DFT results

[r²SCAN ΔSCF on r²SCAN+rVV10 geometries] hydroxylated wurtzite ZnO(0001), with 5.6 bridging OH per nm², surface O atom (bonded to 2 H and Zn; donating an H bond to O; 0.6 Å above the adsorbate-free surface's top heavy atom) beside intact adsorbed CO2, coverage 0.92 per nm² (remark: the slab has an unscreened polarization field; the slab's own field lowers the top's lines by roughly 0.2 eV against the substrate's; a bond of the surface opens): O 1s binding energy (referenced to the vacuum level of the adsorbate-free surface, calibrated to one measured line) = 536.54 eV, O 1s binding energy shift relative to the substrate peak = 3.26 eV, O 1s core-level shift excluding final-state screening, relative to the same line of the substrate = 1.28 eV
[HSE06 ΔSCF on r²SCAN+rVV10 geometries] amorphous HfO2 surface with OH at an areal density of 6.7 nm⁻², surface O atom (bonded to Hf, and to Ge of the adsorbate; accepting an H bond from O; level with the adsorbate-free surface's top heavy atom) beside reacted GeCl4 (split into Cl3Ge (on O) and Cl (on Hf)), surface concentration Γ = 0.84 nm⁻² (remark: its lab check passed, but had no case like this; one small patch, and a learned potential made the glass; other products may be lower): O 1s binding energy (referenced to the vacuum level of the adsorbate-free surface, calibrated to one measured line) = 535.84 eV, O 1s binding energy shift relative to the substrate peak = 1.49 eV
[PBEsol ΔSCF on r²SCAN+rVV10 geometries] clean anatase TiO2(101) surface, O atom (bonded to C) of intact adsorbed CO, surface concentration Γ = 0.86 nm⁻² (remark: less sure, as electrons probably drifted into a level that the hole pulls down): O 1s binding energy (referenced to the vacuum level of the adsorbate-free surface, calibrated to one measured line) = 541.12 eV, O 1s binding energy shift relative to the substrate peak = 5.45 eV
[PBEsol ΔSCF on r²SCAN+rVV10 geometries] low-cristobalite SiO2 (101) facet terminated by single silanols at 4.9/nm², O atom (in C10H24N3O3W; bonded to O and C) of the adsorbed product of the step O-W(NtBu)2(NMe2)* + O3 → O-W(NtBu)2(NMeCH2-OOOH)* (earlier: W(NtBu)2(NMe2)2 binds at O-H and loses NMe2 as HNMe2), surface concentration Γ = 0.61 nm⁻² (remark: its lab check passed, but had no case like this; the product may have lower forms; less sure, as electrons probably drifted into a level that the hole pulls down): O 1s binding energy (referenced to the vacuum level of the adsorbate-free surface, calibrated to one measured line) = 539.39 eV, O 1s binding energy shift relative to the substrate peak = 1.45 eV
[PBEsol ΔSCF on r²SCAN+rVV10 geometries] amorphous Ta2O5 surface with OH at an areal density of 4.7 nm⁻², O atom (bonded to Mo) of intact adsorbed MoO2Cl2, surface concentration Γ = 0.79 nm⁻² (remark: its lab check passed, but had no case like this; one small patch, and a learned potential made the glass; the surface is metastable, as it has a lower form): O 1s binding energy (referenced to the vacuum level of the adsorbate-free surface, calibrated to one measured line) = 536.13 eV, O 1s binding energy shift relative to the substrate peak = 0.79 eV
[HSE06 ΔSCF on r²SCAN+rVV10 geometries] bixbyite (Ia-3) In2O3 with a hydroxylated (111) face carrying bridging OH at an areal density of 3.4 nm⁻², O atom (bonded to H and C, and to In of the surface; donating an H bond to O) of intact adsorbed HCOOH, surface concentration Γ = 0.56 nm⁻² (remark: at best metastable, as a reacted form is lower): O 1s binding energy (referenced to the vacuum level of the adsorbate-free surface, calibrated to one measured line) = 536.45 eV, O 1s binding energy shift relative to the substrate peak = 2.63 eV
[HSE06 ΔSCF on r²SCAN+rVV10 geometries] hydroxylated (0001) surface of α-Al2O3 with a bridging OH density of 15.3 nm⁻², surface O atom (bonded to 2 Al, and to Al of the adsorbate; level with the adsorbate-free surface's top heavy atom; one of 2 alike) beside the adsorbed product of the step (O)2AlMe* + H2O → (O)2Al(OH)* + CH4 (earlier: AlMe3 monomer binds at O-H and loses Me as CH4, then the grafted group loses Me as CH4 to another O-H), surface concentration Γ = 0.73 nm⁻² (remark: its lab check passed, but had no case like this; the product may have lower forms): O 1s binding energy (referenced to the vacuum level of the adsorbate-free surface, calibrated to one measured line) = 534.12 eV, O 1s binding energy shift relative to the substrate peak = -0.03 eV
[PBEsol ΔSCF on r²SCAN geometries] monoclinic HfO2(010) between Mo(110) electrodes with 5.6 more O per nm², O atom (bonded to 1 Mo at 2.01 Å and 2 Hf at 2.03 to 2.05 Å; 2.9 Å from the defect's centre; 1.9 Å into the monoclinic HfO2(010) from the electrode's outer plane) at N on O's site (1.7 Å into the monoclinic HfO2(010) from the electrode's outer plane) in a stack (remark: atoms' shifts narrowly missed their lab check; one small model of the interface; the oxide's binding energies are probably too high): O 1s BE (vs. EF, calibrated to one measured line) = 530.20 eV
[r²SCAN ΔSCF on r²SCAN+rVV10 geometries] hydroxylated monoclinic ZrO2(-111) surface (4.5 bridging OH/nm²), surface O atom (bonded to 3 Zr, and to C of the adsorbate; 0.6 Å below the adsorbate-free surface's top heavy atom) beside intact adsorbed hexafluorobutadiene, surface concentration Γ = 0.75 nm⁻² (remark: its lab check passed, but had no case like this): O 1s binding energy (referenced to the vacuum level of the adsorbate-free surface, calibrated to one measured line) = 536.82 eV, O 1s binding energy shift relative to the substrate peak = 2.16 eV, O 1s core-level shift excluding final-state screening, relative to the same line of the substrate = 1.24 eV, relaxation contribution to the O 1s chemical shift with respect to the substrate peak = 0.92 eV
[PBEsol ΔSCF on r²SCAN+rVV10 geometries] hydroxylated hexagonal La2O3(0001) (10.0 OH/nm²), surface O atom (bonded to H and 2 La; accepting an H bond from O; 0.2 Å above the adsorbate-free surface's top heavy atom) beside the adsorbed product of the step O-Ta(NMe2)4* + H2O → O-Ta(NMe2)3(OH)* + HNMe2 (earlier: Ta(NMe2)5 binds at O-H and loses NMe2 as HNMe2), surface concentration Γ = 0.83 nm⁻² (remark: its lab check passed, but had no case like this; one of several forms of this termination; the surface is metastable, as it has a lower form; the product may have lower forms; a little less sure, as it converged slowly): O 1s binding energy (referenced to the vacuum level of the adsorbate-free surface, calibrated to one measured line) = 534.48 eV
[PBEsol ΔSCF on r²SCAN+rVV10 geometries] bare β-Ga2O3(010), surface O atom (bonded to 2 Ga, and to Al of the adsorbate; 0.4 Å above the adsorbate-free surface's top heavy atom) beside reacted AlMe2Cl (split into CH3AlCl (on Ga and O) and CH3 (on Ga)), coverage 0.73 per nm² (remark: its lab check passed, but had no case like this; the surface is metastable, as it has a lower form; other products may be lower): O 1s binding energy (referenced to the vacuum level of the adsorbate-free surface, calibrated to one measured line) = 537.80 eV, O 1s binding energy shift relative to the substrate peak = 1.38 eV
[PBEsol ΔSCF on r²SCAN+rVV10 geometries] Ge(100)(2×1) with 0.5 ML OH and 0.5 ML H paired on each dimer, with OH confined to one side of the row, surface O atom (bonded to Ge, and to Si of the adsorbate; level with the adsorbate-free surface's top heavy atom) beside the adsorbed product of the step O-H* + SiH2(NEt2)2 → O-SiH2(NEt2)* + HNEt2, surface concentration Γ = 0.78 nm⁻² (remark: its lab check passed, but had no case like this; the product may have lower forms): O 1s binding energy (referenced to the vacuum level of the adsorbate-free surface, calibrated to one measured line) = 535.72 eV
[PBEsol ΔSCF on r²SCAN+rVV10 geometries] a-Si3N4 with 4.3 NH2 sites and 4.3 NH sites per nm² of surface, O atom (in a molecule with no bond to the surface; bonded to H and C; accepting an H bond from N, donating an H bond to N) of intact adsorbed EtOH, surface concentration Γ = 0.86 nm⁻² (remark: its lab check passed, but had no case like this; one small patch, and a learned potential made the glass; the surface is metastable, as it has a lower form): O 1s binding energy (referenced to the vacuum level of the adsorbate-free surface, calibrated to one measured line) = 536.40 eV